Calculated properties

TASK on r2SCAN+rVV10 geometries predicts that a shorted ZrN/Hf₀.₅Zr₀.₅O₂/ZrN ferroelectric capacitor (Pca21 film, all layers (001)-oriented) (d = 8 cation planes, ordered cation sublattice, B1-phase ZrN strained to be commensurate with the film, one domain, abrupt junctions, P referred to the cubic fluorite parent phase) (remark: the same calculation in r2SCAN+rVV10 missed its lab check; includes any change in the interface's bonding) has a ferroelectric modulation of the electron barrier height (polarisation away from minus towards the electrode) of 0.01 eV.
PBEsol with a finer k-mesh on r2SCAN+rVV10 geometries predicts that a zero-bias MIM junction of FE HfO₂(001) (Pca2_1) with W(110) on both sides (8 cation planes thick, bcc W strained to fit the film, abrupt single-domain model, polarization counted from cubic fluorite, with 1/2 H added for each outermost cation at its top interface, at the top electrode) (remark: the same calculation in r2SCAN+rVV10 missed its lab check; includes any change in the interface's bonding) has a ferroelectric modulation of the electron barrier height (polarisation away from minus towards the electrode) of -0.19 eV.